crystal	system	method	remark	net Mo growth per cycle at 100 °C [atoms/nm²]	net Mo growth per cycle at 200 °C [atoms/nm²]	net Mo growth per cycle at 300 °C [atoms/nm²]	net Mo growth per cycle at 400 °C [atoms/nm²]
thermal ALD of Mo on Mo(110) from Mo(PF3)6, then HCHO	doses: 10 Pa for 2 s then 100 Pa for 10 s, with 5 s purges	a mean-field microkinetic model on optB88-vdW//rev-vdW-DF2 (worse than guessing on published processes)	this model missed its lab check; saturation is unsure, as dense layers rebuild the surface; no growth of Mo, with solid C favoured; that may be false, as this functional puts deposition too far uphill	0.00	0.00	0.00	0.00